First-principles data

Sc$_3$AlN$_4$ [C2/m, No. 12], +1.5% biaxial strain in the (001) plane
functional: HSE06
calculated smallest direct gap: 2.294 eV

wulfenite (PbMoO4) [I41/a], at 3 GPa
functional: r2SCAN
calculated band gap: 2.77 eV

Sc$_6$Co$_3$NiZn$_2$ [I4mm, No. 107]
functional: HISS
calculated band gap: 0.00 eV

CaHgZnS$_3$ [P3m1, No. 156]
functional: PBEsol
calculated smallest direct gap: 0.750 eV

Pt5Au [P-62m]
functional: PBEsol
density of states within about 0.2 eV of the Fermi level: 1.708 states/eV per atom
Drude plasma energy (mean over directions): 5.681 eV
Drude plasma energy (along c): 5.147 eV
resistivity times mean free path, ρλ (mean over directions): 5.759 10⁻¹⁶ Ω m²
resistivity times mean free path, ρλ (in the basal plane): 5.502 10⁻¹⁶ Ω m²
resistivity times mean free path, ρλ (along c): 6.353 10⁻¹⁶ Ω m²

NbWSSe$_3$ [P3m1, No. 156]
functional: LDA
energy of formation: -0.82 eV/atom

HfNbV$_2$C$_4$ [Pmm2, No. 25]
functional: PET-OMAD-S (machine-learned potential)
energy of formation: -0.61 eV/atom

NaO [C2/m]
functional: r2SCAN
lowest optical phonon at the zone centre (negative if imaginary): 92.83 cm⁻¹
mean electronic relative permittivity: 2.317
long-wavelength refractive index (mean over directions): 1.522